Simulation summary

| Crystal | Space group | System | Method | Remark | Result |
|---|---|---|---|---|---|
| amorphous InGaZnO₄ cooled from the melt at 3 K/ps | - | Ga atom (bonded to 4 O at 1.80 to 1.87 Å), defect-free, quenched sample 3 | r²SCAN with semicore states | such values missed their lab check; a learned potential made the glass; the sign means little, as η is near 1 | gallium-71 quadrupolar coupling C_Q -13.6 MHz |
| zinc-blende indium phosphide | - | copper interstitial, charge +1 | PBEsol | - | interatomic separation r(Cu-P) for the 3 P atoms closest to Cu 2.39 Å; interatomic separation r(Cu-In) for the 3 In atoms closest to Cu 2.79 Å; Cu–P distance (4th nearest P atom) 3.18 Å; distance from Cu to each of its 4th through 6th closest In neighbors 3.39 Å |
| Pt₂W | Immm, #71 | r2SCAN structure, axes a < b < c | r²SCAN + SOC + Boltzmann transport with a constant mean free path | not checked against measurements | three-axis average of the transverse orbital MR at a field-mean free path product of 100 T nm 0.50 %; three-axis average of the transverse orbital MR at a field-mean free path product of 1000 T nm 23 %; three-axis-averaged longitudinal orbital magnetoresistance at Bλ = 100 T·nm 0.28 %; three-axis-averaged longitudinal orbital magnetoresistance at Bλ = 1000 T·nm 12 % |
| adsorbate-free Co(0001) surface | - | ordered monolayer of the alkyne C6H10 (R-C≡CH → RCC* + ½ H2, R = butyl), 3.81 molecules per nm², 1 per cell | optB88-vdW on rev-vdW-DF2 geometries | this kind of calculation missed its lab check; such changes were mostly too negative; noisy by about 0.05 eV | change in work function after coating (Δφ) -1.12 eV |
| reaction Ru(chd)(CO)* → Ru(CO)* + chd* on Al-terminated RuAl(100) | - | chd: 1,3-cyclohexadiene | optB88-vdW//rev-vdW-DF2 | the same calculation in rev-vdW-DF2 missed its lab check; only an estimate, as no saddle converged | activation energy from the adsorbed reactant 1.59 eV |
| hydroxylated α-cristobalite SiO₂(101) with 4.9 single silanols per nm² | - | reaction O-Sn(NMe2)3* + NH3 → O-Sn(NH2)(NMe2)2* + HNMe2 (co-reactant's ligand exchange; following O-H* + Sn(NMe2)4 → O-Sn(NMe2)3* + HNMe2; the grafted Sn is bonded to one O of the surface), 1.63 nm² cell | transition-state theory on HSE06-D3(BJ)//r²SCAN+rVV10 | r2SCAN+rVV10 missed its lab check on barriers; the products lie above the transition state | log10[k(300 °C)/s⁻¹], starting from the adsorbed state 7.5; log10[k(400 °C)/s⁻¹], starting from the adsorbed state 8.1 |
| amorphous In-Ga-O with In:Ga = 1:2 | - | Ga atom (bonded to 5 O; 3.47 Å from the defect) at an O vacancy holding two H (charge 0; as two H on metals; the missing O was bonded to 1 In and 2 Ga; nearest metals Ga at 1.9 Å, In at 2.4 Å, In at 3.1 Å, Ga at 3.3 Å and Ga at 3.4 Å) | HSE06 on r²SCAN geometries | such values missed their lab check; a learned potential made the glass; includes a lasting rearrangement of the glass; the sign means little, as η is near 1 | gallium-71 quadrupolar coupling C_Q 11.1 MHz |
| gaseous BCl2(OSiH3) | - | name: dichloro(siloxy)borane | ωB97M-V//ωB97X-D3(BJ) | the ion is at best metastable | rms radius of the anion orbital holding the extra electron after geometry relaxation 1.9 Å |
| single Pd atom on freestanding graphene containing a 21.8° tilt grain boundary composed of 5-7 rings | - | - | HSE06+rVV10 on r²SCAN+rVV10 geometries | not checked against measurements; assumes that the spin changes freely | ΔE‡ for passage through the sheet, relative to the landing site 7.56 eV |
| random hcp Ru0.667Mo0.333 alloy | - | - | r²SCAN | - | average Bader charge of Ru -0.29 e; average Bader charge of Mo 0.58 e |
| Cl substituting for Co at the coincidence interface of B20 CoSi(001) with Ta-terminated WC-type TaN(0001) | - | substituting for Co 0.6 Å from the interface plane, one solute atom per 1.54 nm², matched at 8:21 surface cells, rotated by 0°, TaN strained by -0.5% and -1.5% | r²SCAN | not checked against measurements; an idealized interface, with no sites tried inside the TaN; the host has moments that may be an artifact; the interface was relaxed in a higher electronic state; the solute relaxes over 1 Å off that site | E_seg relative to a substitutional site in bulk CoSi (negative if bound) -2.95 eV |
| HfO2 | Pca21 | B on Hf's site | DD-RSH-CAM | a charge may not be stable; the carriers may be the host's own; this method missed its lab check | charge-state transition level (3+/2+) referenced to the VBM 1.43 eV; charge-state transition level (3+/2+) under the CBM 5.68 eV; charge-state transition level (2+/1+) referenced to the VBM 1.56 eV; charge-state transition level (2+/1+) under the CBM 5.55 eV |
| conversion of the ring species cyclo[CH₂CH₂CH₂CH₂CH]* to cyclo[CH₂CH₂CH₂CHCH]* with release of H* onto Ru(10-11) | - | - | optB88-vdW//rev-vdW-DF2 | the same calculation in rev-vdW-DF2 missed its lab check | activation energy from the adsorbed reactant 0.12 eV |
| SiHI* → SiH* + I* on the Si/Ti-terminated C54-TiSi₂(131) surface (lattice parameters a < b < c) | - | - | rev-vdW-DF2 | - | transition-state Si–I bond length for the bond being broken 2.94 Å; absolute value of the transition-state imaginary frequency, frozen slab 45 cm⁻¹; net Bader charge of the adsorbate at the transition state -0.59 e; ΔZPE‡ (forward) -0.01 eV |
| Au(100) slab, initially bare, with Br surface coverage of 11.9 atoms per square nanometre | - | removal of one surface atom as AuBr(g), 1.34 nm² cell | RPBE//r²SCAN+rVV10 | not checked against measurements; a rebuilt layer, which a real surface needn't reach; an upper bound | energy required for removal at the least strongly held site found, any ligands being taken from the surface 1.18 eV |
| Al(Me-amd)(CH₃)₂* → Al(CH₃)₂* + Me-amd* on Al/Sc-terminated Al₃Sc(111) | - | Me-amd: N,N'-dimethylacetamidinate | harmonic transition-state theory on optB88-vdW//rev-vdW-DF2 | the same calculation in rev-vdW-DF2 missed its lab check on barriers | log10 of the rate constant of the forward reaction in s⁻¹ at 200 °C 7.8; log10 of the rate constant of the forward reaction in s⁻¹ at 300 °C 8.6; log10 of the rate constant of the forward reaction in s⁻¹ at 400 °C 9.2; log10 of the reverse rate constant in s⁻¹ at 300 °C, per site at unit coverages 5.7; log10 of the reaction probability per gas-surface collision at 300 °C -0.7 |